Task: estimate the optB88-vdW//r²SCAN+rVV10 result for a full inhibitor layer of methoxytrimethylsilane (bound by SiMe3(OMe) + H* → SiC3H9* + CH4O) on amorphous SiO$_2$ surface with an OH density of 4.1 nm⁻² (1.45 nm² slab cell, inhibitor loading 2.8 molecules/nm²) (remark: r2SCAN+rVV10 missed its lab check on layers' densities and losses; one patch of a glass that a learned potential made; the slab has a lower form; this layer may not form).
Answer: mean reaction energy per molecule -0.45 eV and reaction energy of putting back the most weakly held molecule -0.20 eV

Q: What does optB88-vdW//r²SCAN+rVV10 give for a full inhibitor layer of HCOOH (bound by HCOOH → CHO2* + ½ H2) on clean TiN(100) (1.78 nm² slab cell, inhibitor loading 5.6 molecules/nm²) (remark: r2SCAN+rVV10 missed its lab check on layers' densities and losses; its electronic state is in doubt)?
A: The mean reaction energy per molecule is -2.37 eV and the reaction energy of putting back the most weakly held molecule is -2.28 eV.

Q: What does rev-vdW-DF2//r²SCAN+rVV10 give for a full inhibitor layer of benzotriazole (bound by benzotriazole → C6H5N3*) on bare Ru(0001) (1.57 nm² cell, 1.9 molecules per nm²) (remark: r2SCAN+rVV10 missed its lab check on layers' densities and losses)?
A: The mean reaction energy per molecule is -3.68 eV and the reaction energy of putting back the most weakly held molecule is -2.98 eV.

Task: estimate the optB88-vdW//r²SCAN+rVV10 result for a full inhibitor layer of CF3C2H4SH (bound by CF3C2H4SH → C3H4SF3* + ½ H2) on pristine W(110) (1.48 nm² slab cell, inhibitor loading 6.1 molecules/nm²) (remark: r2SCAN+rVV10 missed its lab check on layers' densities and losses; its electronic state is in doubt).
Answer: mean reaction energy per molecule -2.32 eV and reaction energy of putting back the most weakly held molecule -2.26 eV

Task: estimate the r²SCAN+rVV10 result for a full inhibitor layer of octylphosphonic acid (bound by OctPO3H2 → PC8H18O3* + ½ H2) on bare Cu(111) (1.48 nm² cell, 5.4 molecules per nm²) (remark: this method missed its lab check on layers' densities and losses).
Answer: mean reaction energy per molecule -2.07 eV and reaction energy of putting back the most weakly held molecule -1.97 eV

Task: estimate the r²SCAN+rVV10 result for a full inhibitor layer of ethanethiol (bound by EtSH + OH* → C2H5S* + H2O) on amorphous HfO$_2$ surface with an OH density of 6.7 nm⁻² (1.19 nm² slab cell, inhibitor loading 3.3 molecules/nm²) (remark: this method missed its lab check on layers' densities and losses; one patch of a glass that a learned potential made).
Answer: mean reaction energy per molecule 0.04 eV and reaction energy of putting back the most weakly held molecule 0.23 eV

Q: What does RPBE//r²SCAN+rVV10 give for a full inhibitor layer of butylphosphonic acid (bound by BuPO3H2 → PC4H10O3* + H*) on clean (001) surface of C54-type TiSi$_2$ (1.57 nm² slab cell, inhibitor loading 3.8 molecules/nm²) (remark: r2SCAN+rVV10 missed its lab check on layers' densities and losses; sensitive to the site; the slab has a lower form)?
A: The mean reaction energy per molecule is -1.20 eV and the reaction energy of putting back the most weakly held molecule is 0.35 eV.

Q: What does ωB97M-V//r²SCAN+rVV10 give for a full inhibitor layer of HCOOH (bound by HCOOH + OH* → CHO2* + H2O) on amorphous Al2O3 with 7.2 OH per nm² (1.11 nm² cell, 4.5 molecules per nm²) (remark: r2SCAN+rVV10 missed its lab check on layers' densities and losses; one patch of a glass that a learned potential made; sensitive to the site; the slab has a lower form)?
A: The mean reaction energy per molecule is -0.41 eV and the reaction energy of putting back the most weakly held molecule is -0.10 eV.

Task: estimate the RPBE//r²SCAN+rVV10 result for a full inhibitor layer of CF3COOH (bound by CF3COOH → C2OF3* + O* + ½ H2) on bare Mo(110) (1.54 nm² cell, 3.9 molecules per nm²) (remark: r2SCAN+rVV10 missed its lab check on layers' densities and losses; the first product reacted further).
Answer: mean reaction energy per molecule -2.00 eV and reaction energy of putting back the most weakly held molecule -0.66 eV

Task: estimate the HSE06-D3(BJ)//r²SCAN+rVV10 result for a full inhibitor layer of (dimethylamino)trimethylsilane (bound by SiMe3(NMe2) + H* → SiC3H9* + C2H7N) on Cu$_2$O(100) with 5.6 bridging OH per 100 Å² (model for the native oxide on copper) (1.43 nm² slab cell, inhibitor loading 2.8 molecules/nm²) (remark: r2SCAN+rVV10 missed its lab check on layers' densities and losses).
Answer: mean reaction energy per molecule -1.11 eV and reaction energy of putting back the most weakly held molecule -1.09 eV

Task: estimate the HSE06-D3(BJ)//r²SCAN+rVV10 result for a full inhibitor layer of (dimethylamino)trimethylsilane (bound by SiMe3(NMe2) + H* → SiC3H9* + C2H7N) on amorphous Si$_2$N$_2$O functionalized with NH$_2$ at 1.7/nm², OH at 3.4/nm² and NH at 3.4/nm² (1.18 nm² slab cell, inhibitor loading 2.5 molecules/nm²) (remark: r2SCAN+rVV10 missed its lab check on layers' densities and losses; one patch of a glass that a learned potential made; the slab has a lower form).
Answer: mean reaction energy per molecule -0.85 eV and reaction energy of putting back the most weakly held molecule -0.64 eV

Q: What does rev-vdW-DF2//r²SCAN+rVV10 give for a full inhibitor layer of pyrrole (bound by pyrrole → C4H4N* + H*, opening a bond of the surface) on amorphous Si$_3$N$_4$ film surface with NH$_2$ and NH site densities of 4.3 and 4.3 nm⁻², respectively (1.16 nm² slab cell, inhibitor loading 1.7 molecules/nm²) (remark: r2SCAN+rVV10 missed its lab check on layers' densities and losses; one more molecule would fit; one patch of a glass that a learned potential made; sensitive to the site; the slab has a lower form; this layer may not form)?
A: The mean reaction energy per molecule is -1.44 eV and the reaction energy of putting back the most weakly held molecule is -0.99 eV.

Task: estimate the rev-vdW-DF2//r²SCAN+rVV10 result for a full inhibitor layer of acetylacetone (enol) (bound by Hacac → C5H7O2* + ½ H2) on bare Pt(111) (1.67 nm² cell, 2.4 molecules per nm²) (remark: r2SCAN+rVV10 missed its lab check on layers' densities and losses; the first product reacted further).
Answer: mean reaction energy per molecule -0.91 eV and reaction energy of putting back the most weakly held molecule -0.69 eV

Q: What does rev-vdW-DF2//r²SCAN+rVV10 give for a full inhibitor layer of bis(dimethylamino)dimethylsilane (bound by SiMe2(NMe2)2 + 2 H* → SiC4H13N* + C2H7N) on amorphous WO3 with 4.1 OH per nm² (a model of tungsten's native oxide) (1.46 nm² cell, 2.0 molecules per nm²) (remark: r2SCAN+rVV10 missed its lab check on layers' densities and losses; one patch of a glass that a learned potential made; the first product reacted further)?
A: The mean reaction energy per molecule is -1.18 eV and the reaction energy of putting back the most weakly held molecule is -0.59 eV.